DFT results

- Al₄Ga₂O₉ (P3̄c1): r2SCAN percent expansion of the a axis for 1% volume expansion 0.32, percentage change in lattice constant c for a volume change of 1% 0.36
- MoP₂ (Cmc2₁): r2SCAN percent expansion of the a axis for 1% volume expansion 0.37, Δb/b (%) per 1% ΔV/V 0.27, percentage change in lattice constant c for a volume change of 1% 0.36
- α-AgGaO₂ (R3̄m): r2SCAN percent expansion of the a axis for 1% volume expansion 0.40, percentage change in lattice constant c for a volume change of 1% 0.21
- PbSnTe₂ (R3̄m): r2SCAN+rVV10 percent expansion of the a axis for 1% volume expansion 0.34, percentage change in lattice constant c for a volume change of 1% 0.32
- CaO₃Sn₂ (Pnma): r2SCAN+rVV10 percent expansion of the a axis for 1% volume expansion 0.11, Δb/b (%) per 1% ΔV/V 0.54, percentage change in lattice constant c for a volume change of 1% 0.34
- Ba3YRu2O9 (P63/mmc): r2SCAN percent expansion of the a axis for 1% volume expansion 0.35, percentage change in lattice constant c for a volume change of 1% 0.30
- AuCl (I41/amd): r2SCAN+rVV10 percent expansion of the a axis for 1% volume expansion 0.47, percentage change in lattice constant c for a volume change of 1% 0.06
- Cu2GeS3 (Imm2): r2SCAN percent expansion of the a axis for 1% volume expansion 0.37, Δb/b (%) per 1% ΔV/V 0.31, percentage change in lattice constant c for a volume change of 1% 0.31
- La2Rh2Ga (Cmce): r2SCAN percent expansion of the a axis for 1% volume expansion 0.31, Δb/b (%) per 1% ΔV/V 1.08, percentage change in lattice constant c for a volume change of 1% -0.40
- epsilon1-Cu₃Ge: r2SCAN percent expansion of the a axis for 1% volume expansion 0.29, Δb/b (%) per 1% ΔV/V 0.36, percentage change in lattice constant c for a volume change of 1% 0.35
- CuInO(PO4) (Pnma): r2SCAN percent expansion of the a axis for 1% volume expansion 0.50, Δb/b (%) per 1% ΔV/V 0.24, percentage change in lattice constant c for a volume change of 1% 0.25
- Cu2BeSnS4 (I-42m): r2SCAN percent expansion of the a axis for 1% volume expansion 0.33, percentage change in lattice constant c for a volume change of 1% 0.35
- rhombohedral Cr2S3 (R-3): r2SCAN percent expansion of the a axis for 1% volume expansion 0.30, percentage change in lattice constant c for a volume change of 1% 0.40
- Co₄GaMn₃ (I4/mmm): r2SCAN percent expansion of the a axis for 1% volume expansion 0.32, percentage change in lattice constant c for a volume change of 1% 0.37
- CuMg₂ (Fddd): r2SCAN percent expansion of the a axis for 1% volume expansion 0.34, Δb/b (%) per 1% ΔV/V 0.34, percentage change in lattice constant c for a volume change of 1% 0.32
- As₂BaNi₂O₈ (R3̄): r2SCAN+U percent expansion of the a axis for 1% volume expansion 0.09, percentage change in lattice constant c for a volume change of 1% 0.82
- beta-GaSe: r2SCAN+rVV10 percent expansion of the a axis for 1% volume expansion 0.16, percentage change in lattice constant c for a volume change of 1% 0.69
- CN₂Zr₃ (Immm): r2SCAN percent expansion of the a axis for 1% volume expansion 0.33, Δb/b (%) per 1% ΔV/V 0.32, percentage change in lattice constant c for a volume change of 1% 0.34
- AgInTe2 (I-42d): r2SCAN+rVV10 percent expansion of the a axis for 1% volume expansion 0.34, percentage change in lattice constant c for a volume change of 1% 0.33
- AlF₆PdRb (Pnma): r2SCAN percent expansion of the a axis for 1% volume expansion 0.58, Δb/b (%) per 1% ΔV/V 0.20, percentage change in lattice constant c for a volume change of 1% 0.22
- Ga7BN8 (Cm): r2SCAN percent expansion of the a axis for 1% volume expansion 0.32, Δb/b (%) per 1% ΔV/V 0.35, percentage change in lattice constant c for a volume change of 1% 0.33
- Ni₃Pt (I4/mmm): r2SCAN percent expansion of the a axis for 1% volume expansion 0.34, percentage change in lattice constant c for a volume change of 1% 0.31
- Na₆S₄Zn (P6₃mc): r2SCAN percent expansion of the a axis for 1% volume expansion 0.29, percentage change in lattice constant c for a volume change of 1% 0.41
- BaPdGe3 (I4mm): r2SCAN percent expansion of the a axis for 1% volume expansion 0.31, percentage change in lattice constant c for a volume change of 1% 0.37
- CdHg₂STe₂ (Cmc2₁): r2SCAN+rVV10 percent expansion of the a axis for 1% volume expansion 0.35, Δb/b (%) per 1% ΔV/V 0.36, percentage change in lattice constant c for a volume change of 1% 0.29
- ordered Mg₀.₁₂₅Zn₀.₈₇₅O (P3m1): r2SCAN percent expansion of the a axis for 1% volume expansion 0.32, percentage change in lattice constant c for a volume change of 1% 0.35
- AgPS₄Zn (Pna2₁): r2SCAN percent expansion of the a axis for 1% volume expansion 0.39, Δb/b (%) per 1% ΔV/V 0.32, percentage change in lattice constant c for a volume change of 1% 0.30
- Al₇Mg₅O₁₆ (P2/m): r2SCAN (remark: In frozen waves, with the same functional and other k-points, the mode nearest to the one at 146 cm⁻¹ lies at 166, so that frequency is doubtful) percent expansion of the a axis for 1% volume expansion 0.35, Δb/b (%) per 1% ΔV/V 0.34, percentage change in lattice constant c for a volume change of 1% 0.31
- ZnAlCrS4 (Imma): r2SCAN percent expansion of the a axis for 1% volume expansion 0.34, Δb/b (%) per 1% ΔV/V 0.34, percentage change in lattice constant c for a volume change of 1% 0.32
- Mn3Al9Si (P63/mmc): r2SCAN percent expansion of the a axis for 1% volume expansion 0.31, percentage change in lattice constant c for a volume change of 1% 0.39
- Ga5P3Se3 (Pmm2): r2SCAN percent expansion of the a axis for 1% volume expansion 0.30, Δb/b (%) per 1% ΔV/V 0.34, percentage change in lattice constant c for a volume change of 1% 0.36
- CdZnGe2As4 (I-4): r2SCAN percent expansion of the a axis for 1% volume expansion 0.33, percentage change in lattice constant c for a volume change of 1% 0.34